Calculated properties

According to DFT-r2SCAN, NiIrScMg (space group No. 216) (in the MgScIrRh lattice) has a magnetic moment of 0.05 μB per atom.